First-principles data

K2MnFCl4 in P4/mmm / r2SCAN meta-GGA / density 2.425 g/cm³ / mean distance to the nearest neighbour 2.486 Å / lattice constant a 7.074 Å / lattice constant c 4.022 Å / mean distance from the Mn site to its 2 nearest neighbours 2.011 Å